CuAlO2, doped with 10^20.1 cm⁻³ Mg, grown at 650 °C with anion share 1 and copper share 0.5 and 10^−2 bar of hydrogen, annealed at 500 °C was studied in our DFT code (r2SCAN) (remark: hydrogen from H2 or its compound with the anion, whichever gives it the lower chemical potential; an upper limit), where its log10 of the compensating charge density in e/cm³ equals 12.
Nb-doped MoSe2 (10^19.4 cm⁻³) grown at 1100 °C with an anion share of 0.7 was studied in VASP (PBEsol) (remark: an upper limit), where its log10 of the compensating charge density in e/cm³ equals 12.
GaSb, doped with 10^17.6 cm⁻³ Zn, grown at 500 °C with anion share 0.55 was studied in our DFT code (r2SCAN) (remark: an upper limit), where its log10 of the compensating charge density in e/cm³ equals 12.
Within VASP (PBEsol with hybrid band edges), Mg-doped GaAs (10^16.62 cm⁻³) grown at 600 °C with an anion share of 0 (remark: an upper limit) is found to have a log10 of the compensating charge density in e/cm³ of 12.
Within VASP (PBEsol with hybrid band edges), As-doped ZnTe (10^16.9 cm⁻³) grown at 600 °C with an anion share of 0.5 (remark: an upper limit) is found to have a log10 of the compensating charge density in e/cm³ of 12.
Within our DFT code (r2SCAN), a 4H-SiC sample with 10^18 aluminum impurity atoms per cubic centimeter, grown at an anion share of 1 and a temperature of 1525 °C (remark: an upper limit) is found to have a log10 of the compensating charge density in e/cm³ of 12.
CuGaSe2 grown in a hydrogen ambient (10^−2 bar, 900 °C, anion share 1, Cu share 1) with Be at a doping level of 10^17.9 cm⁻³ and given a post-growth anneal at 400 °C was studied in VASP (PBEsol), where its log10 of the compensating charge density in e/cm³ equals 19.82 and its thermodynamic supersaturation equals -0.708 eV.
Within VASP (PBEsol), GeO2 doped to 10^15.2 cm⁻³ with aluminum, grown at 950 °C in 10^−1 bar of hydrogen with the anion chemical potential a fraction 1 of the way from the anion-poor to the anion-rich limit, and subsequently annealed at 950 °C (remark: hydrogen from H2 or its compound with the anion, whichever gives it the lower chemical potential; an upper limit) is found to have a log10 of the compensating charge density in e/cm³ of 12.
Within our DFT code (r2SCAN), a sample of SnSe grown at 300 °C (anion share 1) with 10^18.52 Na and 10^18.4 Pb dopant atoms per cubic centimeter (remark: an upper limit) is found to have a log10 of the compensating charge density in e/cm³ of 12.
Cu2O, doped with 10^18.5 cm⁻³ Li, grown at 750 °C with anion share 1 was studied in HSE06 defect energies in mass-action equilibrium, where its log10 of the compensating charge density in e/cm³ equals 12.87.
WSe2–WS2 alloy (35% WS2) doped with Ta to 10^19 cm⁻³ and grown at 900 °C at anion share 0.6 was studied in VASP (PBEsol with hybrid band edges) (remark: an upper limit), where its log10 of the compensating charge density in e/cm³ equals 12.
Na-doped SnSe (10^17.5 cm⁻³) grown at 350 °C with an anion share of 1 was studied in VASP (PBEsol with hybrid band edges) (remark: an upper limit), where its log10 of the compensating charge density in e/cm³ equals 12.
Within our DFT code (r2SCAN), MoS2 with 5% WS2, doped with 10^20.6 cm⁻³ Ta, grown at 800 °C with anion share 1 and 10^−4 bar of hydrogen, annealed at 675 °C (remark: hydrogen from H2 or its compound with the anion, whichever gives it the lower chemical potential; an upper limit) is found to have a log10 of the compensating charge density in e/cm³ of 12.
Within our DFT code (r2SCAN), ZnO doped to 10^16.5 cm⁻³ with lithium, grown at 800 °C in 10^−1 bar of hydrogen with the anion chemical potential a fraction 1 of the way from the anion-poor to the anion-rich limit, and subsequently annealed at 750 °C (remark: hydrogen from H2 or its compound with the anion, whichever gives it the lower chemical potential; an upper limit) is found to have a log10 of the compensating charge density in e/cm³ of 12.
Within our DFT code (r2SCAN), as-grown Si:B (B concentration 10^17.9 cm⁻³, growth at 750 °C) (remark: an upper limit) is found to have a log10 of the compensating charge density in e/cm³ of 12.
Cd-doped GaSb (10^19 cm⁻³) grown at 400 °C with an anion share of 0.65 was studied in HSE (33% exact exchange) defect energies in mass action (remark: an upper limit), where its log10 of the compensating charge density in e/cm³ equals 12.
Within VASP (PBEsol with hybrid band edges), BP, doped with 10^17.3 cm⁻³ Be, grown at 850 °C with anion share 0.6 (remark: an upper limit) is found to have a log10 of the compensating charge density in e/cm³ of 12.
Nb-doped MoTe2 (10^19.8 cm⁻³) grown at 550 °C with an anion share of 0.7 was studied in HSE06 defect energies with mass action (remark: an upper limit), where its log10 of the compensating charge density in e/cm³ equals 12.
Within VASP (PBEsol with hybrid band edges), MoS2, doped with 10^18 cm⁻³ P, grown at 635 °C with anion share 0.65 (remark: an upper limit) is found to have a log10 of the compensating charge density in e/cm³ of 12.
Within our DFT code (r2SCAN), GaSb with 40% AlSb, doped with 10^18.85 cm⁻³ Be, grown at 400 °C with anion share 0.85 and 10^−3 bar of hydrogen, annealed at 350 °C (remark: an upper limit) is found to have a log10 of the compensating charge density in e/cm³ of 12.
Within HSE (33% exact exchange) defect energies in mass action, CuBr–CuI alloy (50% CuI) doped with Li to 10^16.35 cm⁻³ and grown at 225 °C at anion share 0.95 (remark: an upper limit) is found to have a log10 of the compensating charge density in e/cm³ of 12.
Within VASP (PBEsol), Nb-doped WS2 (10^20.5 cm⁻³) grown at 1100 °C with an anion share of 0.8 (remark: an upper limit) is found to have a log10 of the compensating charge density in e/cm³ of 12.
Within our DFT code (r2SCAN), as-grown Si:Ga (Ga concentration 10^19.71 cm⁻³, growth at 1200 °C) (remark: an upper limit) is found to have a log10 of the compensating charge density in e/cm³ of 12.
Within our DFT code (r2SCAN), Li-doped ZnTe (10^16.8 cm⁻³) grown at 600 °C with an anion share of 0.98 (remark: an upper limit) is found to have a log10 of the compensating charge density in e/cm³ of 12.
SnO, doped with 10^16 cm⁻³ Tl, grown at 650 °C with anion share 1 was studied in VASP (PBEsol with hybrid band edges) (remark: an upper limit), where its log10 of the compensating charge density in e/cm³ equals 12.
Within VASP (PBEsol), germanium grown at 900 °C under a hydrogen partial pressure of 10^−6 bar with gallium and tin concentrations of 10^19.92 and 10^20 cm⁻³ respectively (remark: an upper limit) is found to have a log10 of the compensating charge density in e/cm³ of 12.
Within our DFT code (r2SCAN), BAs–BP alloy (25% BP) doped with Si to 10^17.5 cm⁻³ and grown at 900 °C at anion share 0 (remark: an upper limit) is found to have a log10 of the compensating charge density in e/cm³ of 12.
Within VASP (PBEsol with hybrid band edges), Nb-doped WSe2 (10^20.7 cm⁻³) grown at 1100 °C with an anion share of 0.92 (remark: an upper limit) is found to have a log10 of the compensating charge density in e/cm³ of 12.
Within our DFT code (r2SCAN), GaP, doped with 10^17.2 cm⁻³ Zn, grown at 500 °C with anion share 0.6 and 10^−2 bar of hydrogen, annealed at 500 °C (remark: an upper limit) is found to have a log10 of the compensating charge density in e/cm³ of 12.
Within HSE (25% exact exchange in Si, 33% in Ge) defect energies with mass action, Si with 28% Ge, doped with 10^19.45 cm⁻³ Ga, grown at 700 °C (remark: an upper limit) is found to have a log10 of the compensating charge density in e/cm³ of 12.
Within our DFT code (r2SCAN), diamond (C), doped with 10^19 cm⁻³ Be, grown at 900 °C (remark: an upper limit) is found to have a log10 of the compensating charge density in e/cm³ of 12 and a common logarithm of the solubility per cubic centimeter of 10.00.
MoS2, doped with 10^18.5 cm⁻³ Ta and 10^16.6 cm⁻³ O, grown at 1100 °C with anion share 1 and 10^−4 bar of hydrogen, annealed at 600 °C was studied in our DFT code (r2SCAN) (remark: hydrogen from H2 or its compound with the anion, whichever gives it the lower chemical potential; an upper limit), where its log10 of the compensating charge density in e/cm³ equals 12.